## Al4InP3Sb2 [Imm2]
DFT-PBEsol results
enthalpy of formation: -0.29 eV per atom

## Sr2PtSn6 [P-3m1]
r2SCAN+SOC results
enthalpy of formation: -0.50 eV per atom

## orthorhombic Mg5Zn2O7 [Immm, No. 71]
DFT (LDA) results
remark: doubtful: it includes the strain energy of another functional's geometry
enthalpy of formation: -2.48 eV per atom

## CoPdAs6 [C2/m]
hybrid DFT (HSE06) results
remark: doubtful: it includes the strain energy of another functional's geometry
enthalpy of formation: -0.26 eV per atom

## monoclinic Zn2ZrSn3O10 [Cm, No. 8]
DFT (r2SCAN) results
enthalpy of formation: -2.07 eV per atom

## cubic TiPdCuIn [F-43m, No. 216]
hybrid DFT (HSE06) results
remark: doubtful: it includes the strain energy of another functional's geometry
enthalpy of formation: -0.47 eV per atom

## Mg4HfZrTi2O12 [R3]
DFT (r2SCAN) results
enthalpy of formation: -3.37 eV per atom

## hexagonal BaNi3Zn2 [P6/mmm, No. 191]
DFT-PBEsol results
enthalpy of formation: -0.14 eV per atom

## orthorhombic Au4In2SnSb [Pmm2, No. 25]
DFT-PBEsol results
enthalpy of formation: -0.17 eV per atom

## BaVAs2O8 [C2/m]
DFT (r2SCAN) results
enthalpy of formation: -2.10 eV per atom

## monoclinic Ta3Fe3Co5Sn [Cm, No. 8]
DFT-PBEsol results
enthalpy of formation: -0.20 eV per atom

## Fe3Sn [P63/mmc]
DFT (r2SCAN) results
remark: doubtful: it includes the strain energy of another functional's geometry
enthalpy of formation: 0.08 eV per atom